DFT results

ωB97M-V without VV10//ωB97X-D3(BJ) run on gaseous TaEt, name: ethyltantalum finished: molecular dipole moment = 0.13 D
r²SCAN run on amorphous InGaZnO4 (cooled at 270 K/ps), Ga atom (bonded to 4 O at 1.84 to 1.91 Å), defect-free, quenched sample 6 (remark: such values missed their lab check; a learned potential made the glass) finished: ⁷¹Ga C_Q = 13.6 MHz, quadrupolar asymmetry = 0.77
ωB97X-D3(BJ) run on transition state of the gas-phase oxygen transfer Ir(acac)(CO)2 + N2O → IrO(acac)(CO)2 + N2, singlet path, step 1 of 2; acac: acetylacetonate finished: absolute value of the imaginary frequency = 739 cm⁻¹, d(Ir–N) of the additional bond between the reactants = 3.70 Å, Mayer bond order of the additional Ir–N bond between the two reactants = 0.13, Σq_Hirshfeld (atoms of reactant 1) = 0.23 e
ωB97M-V/SMD//B3LYP-D4 with 12 explicit outer waters run on water-solvated [Ge(H3SiO4)2(OH)2] complex, tetrahedral, singlet, ligand bound by 2 O, protonated at O ×6; ligand, in any protonation state: silicate finished: combined IAO charge of all outer-sphere H2O molecules = 0.39 e
ωB97X-D3(BJ) run on gaseous Hf(OMe)4(OH2)⁻, doublet, anion of: aquatetramethoxohafnium (remark: more diffuse functions might bind the anion more; the ion is at best metastable) finished: zero-point energy = 5.125 eV
CCSD(T)//ωB97X-D3(BJ) run on formation of the SeO⁺/O⁻ ion pair in electron collisions with free SeO2 molecules (remark: not checked against measurements) finished: thermodynamic threshold energy at 0 K = 12.69 eV
DD-RSH-CAM run on α-Si3N4 [P31c], Sb on Si's site, on the 6c site with 4 N neighbours at a mean 1.74 Å (remark: a charge may not be stable; the carriers may be the host's own; this method missed its lab check) finished: (−2/−3) triple acceptor level above the valence band = 6.22 eV, (−2/−3) triple acceptor level below the conduction band = 1.03 eV, (−3/−4) transition level above the valence band = 6.37 eV, (−3/−4) transition level below the conduction band = 0.88 eV
scalar-relativistic r2SCAN run on an isolated pair of neutral Xe and Au atoms, lowest electronic state found, classical scattering by the repulsive part of the potential, Au striking Xe at rest, by laboratory energy (remark: not checked against measurements) finished: nuclear stopping power per unit atomic number density at 250 eV = 708 eV Å², nuclear stopping power per unit atomic number density at 750 eV = 1410 eV Å², nuclear stopping power per unit atomic number density at 2500 eV = 2760 eV Å², nuclear stopping power per unit atomic number density at 7501 eV = 4620 eV Å²
PBE0-D3(BJ) run on gaseous SbH2 finished: dipole moment μ = 0.24 D, ε_HOMO = -6.38 eV, calculated E_gap (HOMO-LUMO) = 3.27 eV, E_ZPVE = 28.4 kJ mol⁻¹, standard molar entropy S°_m(298 K) = 235 J/(mol K), strongest infrared absorption peak, harmonic wavenumber = 1955 cm⁻¹
r2SCAN with a full core hole run on a-InGaZnO (In:Ga:Zn = 1:1:4), O atom (neighbours Ga at 1.85 Å (which has 4 O), Ga at 1.88 Å (3 O), Zn at 2.01 Å (5 O); 2.78 Å from the defect) at an O vacancy (charge 0; the missing O was bonded to 1 In, 1 Ga and 1 Zn; nearest metals Ga at 1.4 Å, In at 1.8 Å, Zn at 2.5 Å, In at 3.5 Å and In at 3.5 Å) (remark: such values missed their lab check; a learned potential made the glass) finished: O K-edge XAS onset shift vs. the same atom in the defect-free structure = -0.24 eV, O K-edge absorption centroid shift relative to the same atom without the defect = -0.14 eV
transition-state theory on optB88-vdW//r2SCAN+rVV10 run on bare Ru(0001), reaction NiCp2 → Ni(C5H5)* + C5H5* (NiCp2 = bis(cyclopentadienyl)nickel), 1.01 nm² cell, gas at 10 Pa (remark: r2SCAN+rVV10 missed its lab check on sticking probabilities; a higher saddle may lie on the way; crowded by its periodic images; the adsorbed molecule has a nearly broken bond; with estimated vibrations) finished: common logarithm of the forward reaction rate coefficient (per second, from the adsorbed state) at 250 °C = 10.2
r²SCAN run on Co solute at the Σ13(320)[001] symmetric tilt grain boundary of fcc Cu, 1.45 solute atoms per nm² (remark: this method missed its lab check; the solute's site lies off the boundary plane) finished: minimum segregation energy over all sites, relative to the most stable bulk Cu site (negative if bound) = -0.01 eV
RPBE run on Σ = 13 (431) symmetrical tilt boundary about [-111] in b.c.c. niobium (remark: the same calculation in r2SCAN missed its lab check; may depend on the cell's size) finished: grain boundary energy per unit area = 1.014 J m⁻²
transition-state theory on optB88-vdW//r2SCAN+rVV10 run on non-crystalline TiO2 with 4.1 surface OH groups per square nanometer, reaction O-H* + Ru(C6H6)(chd) → O-Ru(C6H6)(chd·H)* (Ru(C6H6)(chd) = (benzene)(1,3-cyclohexadiene)ruthenium), 1.46 nm² cell, gas at 10 Pa (remark: r2SCAN+rVV10 missed its lab check on sticking probabilities; a lower path may exist; one patch of a glass that a learned potential made) finished: Arrhenius activation energy referenced to the adsorbed state at 250 °C = 0.37 eV, common logarithm of the forward reaction rate coefficient (per second, from the adsorbed state) at 250 °C = 8.2, log10(k_−1/s⁻¹) for the reverse step at 250 °C = 6.6, log10(r_fwd / s⁻¹) per site at 250 °C, reverse reaction neglected = 4.1
GGA-PBEsol run on amorphous SiO2 surface carrying 4.1 × 10¹⁴ OH/cm², band of the O-H stretch of OH bonded to Si (2 modes per cell) at the reacting site before the step O-H* + Hf(NEtMe)4 → O-Hf(NEtMe)3* + HNEtMe, 1.5 nm² cell (remark: one small patch, and a learned potential made the glass) finished: mean length of the bonds involved in the stretch = 0.970 Å
harmonic transition-state theory on r2SCAN+rVV10//rev-vdW-DF2 run on reaction Ti(N(CH3)2)* → Ti(CH3NCH2)* + H* on Si-terminated C49-TiSi2(021) (axes a < c < b) (remark: the same calculation in rev-vdW-DF2 missed its lab check on barriers; the barrier may be too low, as DFT didn't follow the whole path) finished: log10 of the forward rate constant in s⁻¹ at 200 °C = 2.6, log10 of the forward rate constant in s⁻¹ at 300 °C = 4.3, log10 of the forward rate constant in s⁻¹ at 400 °C = 5.5, log10 k_b (s⁻¹ per site, unit coverages) at 300 °C = 5.3